Computed values

transition-state theory on HSE06-D3(BJ)//r2SCAN+rVV10 predicts that the reaction O-H* + Hf(OiPr)4 → O-Hf(OiPr)3* + iPrOH (Hf(OiPr)4 = tetraisopropoxohafnium) on a-Al2O3 (7.2 OH/nm²) (A = 2.22 nm², P = 10 Pa) (remark: r2SCAN+rVV10 missed its lab check on sticking probabilities; a higher saddle may lie on the way; an upper limit; no saddle was found; one patch of a glass that a learned potential made; the slab has a lower form) has a log10 of the reaction probability per collision (250 °C) of 0.0. transition-state theory with Eckart tunneling on ωB97M-V//ωB97X-D3(BJ) predicts that the gas-phase oxidative addition PtCl2(CO) + Si2H6 → Pt(SiH3)2Cl2(CO) (remark: this method missed its lab check on rates; in ωB97M-V at 300 °C it's limited by collisions, so only an upper bound; overstated, as the saddle lies below the reactants; may be far slower at low pressure) has a log10 of the reaction probability per collision (100 °C, high-pressure limit) of 0.0, a log10 of the reaction probability per collision (200 °C, high-pressure limit) of 0.0, a log10 of the reaction probability per collision (300 °C, high-pressure limit) of 0.0 and a log10 of the reaction probability per collision (400 °C, high-pressure limit) of -0.1. transition-state theory with Eckart tunneling on ωB97M-V//ωB97X-D3(BJ) predicts that the gas-phase reaction Mo(CO)5 + Si(OH)(CH3)(OSiH3)2 → MoH(OSi(CH3)(OSiH3)2)(CO)5 (second reactant: a molecular model of a silanol beside a methyl; surface modeled: a low-k organosilicate) (remark: not checked against measurements) has a log10 of the reaction probability per collision (100 °C, high-pressure limit) of -15.5, a log10 of the reaction probability per collision (200 °C, high-pressure limit) of -13.8, a log10 of the reaction probability per collision (300 °C, high-pressure limit) of -12.6 and a log10 of the reaction probability per collision (400 °C, high-pressure limit) of -11.8. transition-state theory on optB88-vdW//r2SCAN+rVV10 predicts that the reaction MeSO3H → O3SMe* + H* (by O-H scission; MeSO3H = methanesulfonic acid) on clean Mo(110) (A = 1.12 nm², P = 10 Pa) (remark: r2SCAN+rVV10 missed its lab check on sticking probabilities; a lower, reacted state exists; an upper limit; no saddle was found) has a log10 of the reaction probability per collision (250 °C) of 0.0. transition-state theory with Eckart tunneling on ωB97M-V//ωB97X-D3(BJ) gives the gas-phase formation of Zn(CH3)Cl and SiH2ClCH3 from Zn(CH3)2 and SiH2Cl2 via ligand exchange (remark: not checked against measurements) a log10 of the reaction probability per collision (100 °C, high-pressure limit) of -18.8, a log10 of the reaction probability per collision (200 °C, high-pressure limit) of -15.9, a log10 of the reaction probability per collision (300 °C, high-pressure limit) of -13.9 and a log10 of the reaction probability per collision (400 °C, high-pressure limit) of -12.6. transition-state theory on optB88-vdW//r2SCAN+rVV10 gives the reaction [C5H7O2]* + Ru(cymene)(chd) → [C5H7O2]Ru(cymene)* + chd (Ru(cymene)(chd) = (1,3-cyclohexadiene)(p-cymene)ruthenium) at a full inhibitor layer of acetylacetone (enol) (bound by Hacac + NH2* → C5H7O2* + NH3; 3.4 per nm²), less one molecule per cell, on amorphous Si3N4 surface with 4.3 NH2 nm⁻² and 4.3 NH nm⁻² (A = 1.16 nm², P = 10 Pa) (remark: not checked against measurements; from a constrained structure, not a true saddle; its edge-sharing tetrahedra may be unusually reactive; one patch of a glass that a learned potential made; the products lie above the transition state; the slab has a lower form; with estimated vibrations) a log10 of the reaction probability per collision (250 °C) of -20.0. transition-state theory with Eckart tunneling on ωB97M-V//ωB97X-D3(BJ) gives the gas-phase ligand exchange TiCpCl3 + Si2H6 → TiHCpCl2 + SiH3SiH2Cl (remark: not checked against measurements) a log10 of the reaction probability per collision (100 °C, high-pressure limit) of -21.6, a log10 of the reaction probability per collision (200 °C, high-pressure limit) of -18.4, a log10 of the reaction probability per collision (300 °C, high-pressure limit) of -16.3 and a log10 of the reaction probability per collision (400 °C, high-pressure limit) of -14.8. transition-state theory with Eckart tunneling on ωB97M-V//ωB97X-D3(BJ) predicts that the gas-phase reaction Hf(CH3O)(MeCp)2(CH3) + cyclo[CH2SiH2CH2SiH2] → Hf(CH2SiH2CH2SiH2CH3)(CH3O)(MeCp)2 (second reactant: a molecular model of a carbosilane ring of two Si; surface modeled: a low-k organosilicate) (remark: not checked against measurements; another of the model's groups binds in the highest saddle, which may lie too low) has a log10 of the reaction probability per collision (100 °C, high-pressure limit) of -32.5, a log10 of the reaction probability per collision (200 °C, high-pressure limit) of -27.3, a log10 of the reaction probability per collision (300 °C, high-pressure limit) of -23.9 and a log10 of the reaction probability per collision (400 °C, high-pressure limit) of -21.4. transition-state theory on rev-vdW-DF2//r2SCAN+rVV10 gives the reaction O-H* + Hf(NEtMe)4 → O-Hf(NEtMe)3* + HNEtMe (Hf(NEtMe)4 = tetrakis(ethylmethylamido)hafnium) on amorphous WO3 with 4.1 OH per nm² (a model of tungsten's native oxide) (1.46 nm² cell, gas at 10 Pa) (remark: this method missed its lab check on sticking probabilities; an upper limit; no saddle was found; one patch of a glass that a learned potential made) a log10 of the reaction probability per collision (250 °C) of 0.0. transition-state theory with Eckart tunneling on ωB97M-V//ωB97X-D3(BJ) gives the gas-phase ligand exchange NiCp2 + AlCl3 → NiCpCl + AlCpCl2 (remark: not checked against measurements; in ωB97M-V at 300 °C it's limited by the products' separation, so only an upper bound; overstated, as the saddle lies below the reactants) a log10 of the reaction probability per collision (100 °C, high-pressure limit) of -6.8, a log10 of the reaction probability per collision (200 °C, high-pressure limit) of -5.1, a log10 of the reaction probability per collision (300 °C, high-pressure limit) of -4.0 and a log10 of the reaction probability per collision (400 °C, high-pressure limit) of -3.6. transition-state theory with Eckart tunneling on ωB97M-V//ωB97X-D3(BJ) gives the gas-phase reaction Si(CH3)3(N(CH3)2) + SiH(NH2)3 → SiH(CH3)3 + Si(NH2)3(N(CH3)2) (second reactant: a molecular model of a hydride on nitride; surface modeled: silicon nitride) (remark: not checked against measurements) a log10 of the reaction probability per collision (100 °C, high-pressure limit) of -21.9, a log10 of the reaction probability per collision (200 °C, high-pressure limit) of -18.9, a log10 of the reaction probability per collision (300 °C, high-pressure limit) of -17.0 and a log10 of the reaction probability per collision (400 °C, high-pressure limit) of -15.6. transition-state theory with Eckart tunneling on ωB97M-V//ωB97X-D3(BJ) predicts that the gas-phase protolysis RhCp(CO)2 + N2H4 → Rh(NH2NH)(CO)2 + CpH (remark: this method missed its lab check on rates) has a log10 of the reaction probability per collision (100 °C, high-pressure limit) of -23.3, a log10 of the reaction probability per collision (200 °C, high-pressure limit) of -19.5, a log10 of the reaction probability per collision (300 °C, high-pressure limit) of -17.0 and a log10 of the reaction probability per collision (400 °C, high-pressure limit) of -15.3. transition-state theory on r2SCAN+rVV10 predicts that the reaction O-H* + HfCl4 → O-HfCl3* + HCl at a full inhibitor layer of trimethoxy(propyl)silane (bound by Si(nPr)(OMe)3 + H* → SiC5H13O2* + CH4O; 2.3 per nm²), less one molecule per cell, on hydroxylated ZrO2(-111) in the monoclinic phase, with 4.5 bridging OH/nm² (A = 1.33 nm², P = 10 Pa) (remark: not checked against measurements; no saddle was found; the products lie above the transition state; with estimated vibrations) has a log10 of the reaction probability per collision (250 °C) of 0.0. transition-state theory with Eckart tunneling on ωB97M-V//ωB97X-D3(BJ) gives the gas-phase silylation InCl3 + SiH4 → In(SiH3)Cl2 + HCl (remark: not checked against measurements) a log10 of the reaction probability per collision (100 °C, high-pressure limit) of -23.0, a log10 of the reaction probability per collision (200 °C, high-pressure limit) of -18.9, a log10 of the reaction probability per collision (300 °C, high-pressure limit) of -16.1 and a log10 of the reaction probability per collision (400 °C, high-pressure limit) of -14.2. transition-state theory with Eckart tunneling on ωB97M-V//ωB97X-D3(BJ) gives the gas-phase formation of SiHF3 and BH2F from SiF4 and BH3 via ligand exchange (remark: not checked against measurements) a log10 of the reaction probability per collision (100 °C, high-pressure limit) of -12.3, a log10 of the reaction probability per collision (200 °C, high-pressure limit) of -10.5, a log10 of the reaction probability per collision (300 °C, high-pressure limit) of -9.3 and a log10 of the reaction probability per collision (400 °C, high-pressure limit) of -8.4. transition-state theory with Eckart tunneling on ωB97M-V//ωB97X-D3(BJ) gives the gas-phase oxidative addition MoCp2 + CH3OH → MoH(CH3O)Cp2 (remark: this method missed its lab check on rates; needs a change of spin, so may be far slower; may be far slower at low pressure) a log10 of the reaction probability per collision (100 °C, singlet path, high-pressure limit) of -14.1, a log10 of the reaction probability per collision (200 °C, singlet path, high-pressure limit) of -12.5, a log10 of the reaction probability per collision (300 °C, singlet path, high-pressure limit) of -11.3 and a log10 of the reaction probability per collision (400 °C, singlet path, high-pressure limit) of -10.5. transition-state theory on optB88-vdW//r2SCAN+rVV10 gives the reaction Ru(EtCp)2 → C14H17Ru* + H* (by C-H scission, on the surface's metal atoms; Ru(EtCp)2 = bis(ethylcyclopentadienyl)ruthenium) at a full inhibitor layer of ethanol (bound by EtOH → C2H5O* + ½ H2; 6.7 per nm²) on clean (100) surface of TiN (A = 1.78 nm², P = 10 Pa) (remark: not checked against measurements; no saddle was found; the products lie above the transition state; with estimated vibrations) a log10 of the reaction probability per collision (250 °C) of -21.5. transition-state theory on rev-vdW-DF2//r2SCAN+rVV10 gives the reaction [C4H9S]* + Hf(NMe2)4 → NMe2* + [C4H9S]Hf(NMe2)3 (Hf(NMe2)4 = tetrakis(dimethylamido)hafnium) at a full inhibitor layer of butanethiol (bound by BuSH + OH* → C4H9S* + H2O; 3.1 per nm²) on a-Ta2O5 (4.7 OH/nm²) (A = 1.27 nm², P = 10 Pa) (remark: not checked against measurements; no saddle was found; one patch of a glass that a learned potential made; the products lie above the transition state; the slab has a lower form; with estimated vibrations) a log10 of the reaction probability per collision (250 °C) of -0.3. transition-state theory with Eckart tunneling on ωB97M-V//ωB97X-D3(BJ) predicts that the gas-phase reaction C6H5NH2 + Si(OH)(OSiH3)3 → H2O + Si(OSiH3)3(NHC6H5) (second reactant: a molecular model of a lone silanol; surface modeled: silica) (remark: not checked against measurements) has a log10 of the reaction probability per collision (100 °C, high-pressure limit) of -23.8, a log10 of the reaction probability per collision (200 °C, high-pressure limit) of -20.6, a log10 of the reaction probability per collision (300 °C, high-pressure limit) of -18.5 and a log10 of the reaction probability per collision (400 °C, high-pressure limit) of -17.0. transition-state theory with Eckart tunneling on ωB97M-V//ωB97X-D3(BJ) gives the gas-phase abstraction WCl6 + H → WCl5 + HCl (remark: not checked against measurements; a lower saddle may exist; strong spin-orbit coupling is left out) a log10 of the reaction probability per collision (100 °C, high-pressure limit) of -2.2, a log10 of the reaction probability per collision (200 °C, high-pressure limit) of -1.9, a log10 of the reaction probability per collision (300 °C, high-pressure limit) of -1.7 and a log10 of the reaction probability per collision (400 °C, high-pressure limit) of -1.6. transition-state theory with Eckart tunneling on ωB97M-V//ωB97X-D3(BJ) gives the vapor-phase conversion of CuCl into Cu(SiH2Cl)Cl2 via SiH2Cl2 oxidative addition (remark: this method missed its lab check on rates; needs a change of spin, so may be far slower; may be far slower at low pressure; a path in another spin may be far faster) a log10 of the reaction probability per collision (100 °C, triplet path, high-pressure limit) of -39.0, a log10 of the reaction probability per collision (200 °C, triplet path, high-pressure limit) of -31.5, a log10 of the reaction probability per collision (300 °C, triplet path, high-pressure limit) of -26.6 and a log10 of the reaction probability per collision (400 °C, triplet path, high-pressure limit) of -23.2. transition-state theory on optB88-vdW//r2SCAN+rVV10 predicts that the reaction Mo(NtBu)2(NMe2)2 → Mo(NtBu)2(NMe2)* + NMe2* (Mo(NtBu)2(NMe2)2 = bis(tert-butylimido)bis(dimethylamido)molybdenum) on clean (001) surface of C54-TiSi2 (A = 1.57 nm², P = 10 Pa) (remark: r2SCAN+rVV10 missed its lab check on sticking probabilities; an upper limit; no saddle was found; other bonds change too; the slab has a lower form) has a log10 of the reaction probability per collision (250 °C) of 0.0. transition-state theory with Eckart tunneling on ωB97M-V//ωB97X-D3(BJ) gives the gas-phase ligand exchange Ni(CH2CHCH2)Cp + SiH3N(CH3)2 → Ni(N(CH3)2)Cp + SiH3CH2CHCH2 (remark: not checked against measurements; needs a change of spin, so may be far slower) a log10 of the reaction probability per collision (100 °C, triplet path, high-pressure limit) of -21.6, a log10 of the reaction probability per collision (200 °C, triplet path, high-pressure limit) of -18.4, a log10 of the reaction probability per collision (300 °C, triplet path, high-pressure limit) of -16.2 and a log10 of the reaction probability per collision (400 °C, triplet path, high-pressure limit) of -14.7. transition-state theory with Eckart tunneling on ωB97M-V//ωB97X-D3(BJ) predicts that the gas-phase abstraction WH2Cp2 + H → WHCp2 + H2 (remark: not checked against measurements; in ωB97M-V at 300 °C it's limited by collisions, so only an upper bound; overstated, as the saddle lies below the reactants; strong spin-orbit coupling is left out) has a log10 of the reaction probability per collision (100 °C, high-pressure limit) of 0.0, a log10 of the reaction probability per collision (200 °C, high-pressure limit) of 0.0, a log10 of the reaction probability per collision (300 °C, high-pressure limit) of 0.0 and a log10 of the reaction probability per collision (400 °C, high-pressure limit) of 0.0.